DFT results

As4Ga2Sr3 in C2/c | r²SCAN+rVV10 | rms atomic displacement of strontium per Cartesian direction at 298 K 0.110 Å | rms atomic displacement of gallium per Cartesian direction at 298 K 0.096 Å | rms atomic displacement of arsenic per Cartesian direction at 298 K 0.095 Å